{"formula": "hexagonal Ga₂S₃", "experiment": "Ga2S3 (γ, F-43m): electronic permittivity 5.8 (298 K, infrared reflectivity)", "xc": "PBEsol", "lowest zone-center optical phonon frequency (negative if imaginary) [cm-1]": 42.55, "direction-averaged optical dielectric constant": 6.286, "orientationally averaged refractive index in the long-wavelength limit": 2.507}
{"formula": "Ta₆RuCo", "sg": "Pm3̄", "xc": "PBEsol", "lowest zone-center optical phonon frequency (negative if imaginary) [cm-1]": 97.85, "λ": 0.442, "electronic mean free path at T = 300 K [nm]": 4.620}
{"formula": "GaAl₂B₂N₅", "sg": "Imm2", "xc": "LDA", "calculated lowest direct bandgap [eV]": 2.946}
{"formula": "Fe₂BiSbO₈", "sg": "Immm", "case": "+2.4% uniaxial deformation along [100]", "xc": "BLYP", "N(E) within ~0.4 eV of E_F [states/eV per atom]": 0.258, "largest atomic spin magnetic moment [μB]": 3.811}